{"compound": "rhombohedral ScCuO2", "system": "-2.4% axial strain in the [1-100] direction", "method": "r2SCAN+D3(BJ)-ATM", "strain energy [meV/atom]": 4.361, "stress along the uniaxial loading direction (positive for tension) [GPa]": -4.604}
{"compound": "ordered BaSr0.5Ca0.5BiBr", "space_group": "R3m", "method": "PBEsol", "cell volume per atom [Å³ per atom]": 39.4}